formula & space group & case & theory & remark & classical electron capture barrier at charge -2 from the configuration coordinate diagram [eV] & classical barrier for hole capture at charge state -3 (configuration-coordinate diagram) [eV] \\
\hline
HfO2 & Pca21 & Va_{Hf} center, μ_tot(q = -2) = 0 μB, μ_tot(q = -3) = 1 μB, q = -3 in a metastable atomic configuration & DFT (r2SCAN) & one charge is never the lowest (negative U); one vibration describes it poorly; from an extrapolated curve; such barriers missed their lab check, and real ones can be far lower & 0.03 & 0.18 \\